DFT results

compound & space group & system & method & work function φ [eV] \\
\hline
Nb3 Ni1 S6 & P6$_{3}$22, hexagonal & (0001) face, outermost layer 3 S, subsurface 3 Nb & r2SCAN & 6.15 \\